Calculated properties

compound; space group; system; method; remark; result
ZnSnCl6 (zinc tin chloride); P-3; -; vdW-DF-C09; doubtful: it includes the strain energy of another functional's geometry; configurational energy (R-3 ordering taken as zero) 21.80 meV/atom
Pb4HgTe5 (lead mercury telluride); I4/mmm; under biaxial strain of -2% in the (001) plane; GFN1-xTB (tight binding); -; "E_strained − E_unstrained 21.62 meV/atom; mean in-plane stress (negative in compression) -6.087 GPa"
Al4N2AsSb; Pmm2; under biaxial strain of +1% in the (100) plane; DFT-LDA; -; N(E) within ~0.2 eV of EF 0.220 states/eV per atom
Sc-Zn-In compound Sc3Zn2In; P4/mmm; -; DFT (PBEsol); -; "a-axis lattice constant 3.309 Å; cell parameter along the c axis 10.52 Å; density ρ 5.485 g/cc; ⟨dNN⟩ 2.888 Å"
Pd4Te3SeBr8; Cm; on the lattice of Pd4Te3SeI8; DFT-LDA; -; computed direct gap Eg,dir 0.918 eV
CeCuO3; R-3c; -; DFT (r2SCAN); -; N(E) within ~0.2 eV of EF 0.554 states/eV per atom
Y5ScIn2O2 (yttrium scandium indium oxide); Amm2; -; HISS; -; computed electronic band gap 0.00 eV
Pb4SnS4Te; I4mm; uniaxial strain ε = +1% along [100]; DFT (r2SCAN); -; "directionally averaged hole effective mass (harmonic mean) 0.329 m₀; E_strained − E_unstrained 0.475 meV/atom; axial stress under uniaxial loading (tensile positive) 0.530 GPa"
K2MgCl2I2; I4/mmm; -; DFT-LDA; -; average electron effective mass 0.40 m₀
ordered Zn0.5Cd0.5S2; P2_1/c; -; DFT (PBEsol); -; "density ρ 4.510 g/cc; ⟨dNN⟩ 2.238 Å; a-axis lattice constant 6.077 Å; cell length b 6.093 Å; cell parameter along the c axis 6.087 Å; angle β between the conventional lattice vectors a and c 90.86 deg"
ZnAs2Te; R3m; +1% biaxial strain in the (0001) plane; v2-sregTM; -; directionally averaged hole effective mass (harmonic mean) 0.263 m₀
Sc2MnIr2NiAl2; P-4m2; -; DFT (r2SCAN); doubtful; "transverse wave speed cT in a polycrystalline solid 2.603 km/s; elastic Debye temperature θD 352.3 K"